According to r²SCAN+rVV10, the etch step (*Si)SiCl3 + *Ge-Cl → *Si-*Ge + SiCl4(g), where the two that stay were already bonded before the step (SiCl4 leaving, with a neighbour's Cl; once the site has reacted with 2 HCl) on Si0.5Ge0.5(100)-(2×1), with one Cl on each dimer atom (at the Si that starts bonded to Cl at 2.04, Cl at 2.04, Cl at 2.04 and Si at 2.38 Å, whose 2.38 Å bond breaks, 1.22 nm² cell) (remark: this method missed its lab check on barriers; includes the strain of a crowded layer; one random arrangement of the alloy) has an activation barrier of 1.40 eV.
According to r²SCAN+rVV10, the reaction O-H* + Ti(OiPr)4 → O-Ti(OiPr)3* + iPrOH (first ligand exchange) on chlorinated α-Al2O3(0001), with 5.1 terminal Cl and 5.1 bridging OH per nm² (1.37 nm² cell) (remark: this method missed its lab check on barriers; a higher saddle may lie on the way; a lower path may exist; the saddle covers only a later part of the step) has an activation barrier (from an intermediate) of 3.31 eV and a transition-state energy (relative to the separated reactants) of 1.47 eV.
According to RPBE//r²SCAN+rVV10, the ligand transfer F* + Al(C2H5)3 → C2H5* + AlF(C2H5)2, which hands C2H5 to a top Si atom (originally bonded to 3 O and 1 F) on a-SiO₂ surface, F surface density 4.1 nm⁻² (1.45 nm² cell) (remark: r2SCAN+rVV10 missed its lab check on barriers; a higher saddle may lie on the way; one patch of a glass that a learned potential made; the surface is metastable, as it has a lower form) has an activation barrier (from the adsorbed state) of 0.84 eV, a transition-state energy (relative to the separated reactants) of 1.49 eV and a reverse barrier (from the adsorbed products) of 1.43 eV.
At the r²SCAN+rVV10 level, the ligand transfer F* + SiF2Cl2 → Cl* + SiF3Cl, which hands Cl to a top Hf atom (originally bonded to 5 F and 3 O) on fluorinated (1̄11) facet of m-HfO₂ carrying 18.3 F per square nanometre (1.31 nm² cell) (remark: this method missed its lab check on barriers; the barrier may be largely the molecule's release from another site; the starting site has a lower form; the surface is metastable, as it has a lower form) shows an activation barrier (from the adsorbed state) of 1.08 eV, a transition-state energy (relative to the separated reactants) of 0.53 eV and a reverse barrier (from the adsorbed products) of 0.64 eV.
At the RPBE//r²SCAN+rVV10 level, the reaction Zr(NMe2)4 → Zr(NMe2)3* + NMe2* (dissociative adsorption) on adsorbate-free (101̄0) surface of wurtzite-type ZnO (1.34 nm² cell) (remark: r2SCAN+rVV10 missed its lab check on barriers; a higher saddle may lie on the way; crowded by its periodic images; the saddle covers only a later part of the step) shows an activation barrier (from the adsorbed state) of -0.03 eV and a transition-state energy (relative to the separated reactants) of -0.54 eV.
At the r²SCAN+rVV10 level, the etch step CF4(g) → CF3 (near the surface, with no covalent bond to it) + F (on 1 Ga) (CF4 breaking its C-F bond) on clean (110) surface of GaP (1.25 nm² cell) (remark: not checked against measurements; a spin crossing wasn't calculated) shows an activation barrier (from the adsorbed state) of 2.03 eV, a transition-state energy (relative to the separated reactants) of 1.80 eV and an overall barrier (largest rise from any state to a later one) of 2.03 eV.
At the HSE06-D3(BJ)//r²SCAN+rVV10 level, the reaction Si2Cl6(g) → Si2Cl5* + Cl* (dissociative adsorption; Si2Cl5 goes to the Si rest atom and Cl to the Si adatom) at an adatom and the nearest rest atom (bare Si and bare Si) on unpassivated Si(111)-2×2 surface with silicon adatoms (1.54 nm² cell) (remark: r2SCAN+rVV10 missed its lab check on barriers) shows an activation barrier (from the adsorbed state) of 0.09 eV, a transition-state energy (relative to the separated reactants) of -0.64 eV, a reverse barrier of 2.27 eV and an overall barrier (largest rise from any state to a later one) of 0.09 eV.
According to RPBE//r²SCAN+rVV10, the reaction F* + H* → HF (ligand's removal by adsorbed hydrogen; following HF → F* + H*) on adsorbate-free Co(0001) (0.84 nm² cell) (remark: not checked against measurements) has an activation barrier of 1.14 eV and a reverse barrier (from the adsorbed products) of 0.62 eV.
At the r²SCAN+rVV10 level, the reaction Si-C + HBr → Si-Br + H-C of one molecule with one Si-C bond in silicon oxycarbide (amorphous, 9 at% C, 0 at% H, model formula Si₄₂C₁₀O₆₄) (at the bond with the lowest transition state found) (remark: barely checked against measurements; the glass is a bond-switching model; probably about 0.2 eV too low, to judge by coupled cluster on molecules; the molecule may have easier ways to react) shows an activation barrier (from the molecule's lowest state beside the bond) of 1.36 eV.
At the rev-vdW-DF2//r²SCAN+rVV10 level, the etch step COF2(g) → COF (on 1 N) + F (on 1 Si) (COF2 breaking its C-F bond) on bare β-Si3N4(10-10) (1.32 nm² cell) (remark: not checked against measurements; a higher saddle may lie on the way; a lower path may exist) shows an activation barrier (from the adsorbed state) of 0.64 eV, a transition-state energy (relative to the separated reactants) of -0.21 eV and a reverse barrier of 1.72 eV.
At the ωB97M-V//r²SCAN+rVV10 level, the ligand transfer F* + SiH4 → H* + SiH3F, which hands H to a top Ga atom (originally bonded to 3 F and 2 O) on β-Ga₂O₃(010) slab with a fluorinated surface holding 11.6 F per nm² (1.37 nm² cell) (remark: r2SCAN+rVV10 missed its lab check on barriers; the surface is metastable, as it has a lower form) shows an activation barrier (from the adsorbed state) of 0.51 eV, a transition-state energy (relative to the separated reactants) of -0.07 eV, a reverse barrier (from the adsorbed products) of 1.01 eV and an overall barrier (largest rise from any state to a later one, desorption included) of 0.85 eV.
At the rev-vdW-DF2//r²SCAN+rVV10 level, the reaction N2H4(g) → NH2* + NH2* (dissociative adsorption; NH2 goes to the Al adatom and NH2 to the Al rest atom) at an adatom and the nearest rest atom (bare Al and bare Al) on Al-adatom-stabilized clean AlN(0001)-(2×2) surface (1.00 nm² cell) (remark: r2SCAN+rVV10 missed its lab check on barriers; an electron probably moves on adsorption; the surface has already gained unpaired spins) shows an activation barrier (from the adsorbed state) of 0.54 eV.